DFT results

With PBEsol, we obtain for the band of the Ta-O stretch of OH bonded to Hf and Ta (one mode per cell) at the reacting site after the step Ta-O-H* + HfCl4 → Ta-O-HfCl3* + HCl (earlier: TaCl5 binds at O-H and loses Cl as HCl, then H2O replaces the grafted group's Cl with OH, releasing HCl (four times)) on hydroxylated (101) face of α-cristobalite SiO2 with 4.9 OH nm⁻² present as single silanols (1.6 nm² cell) (remark: not checked against measurements; the product may have lower forms; rough, from few k-points) an infrared intensity per cell, sum of the two in-plane polarizations of 55 km/mol.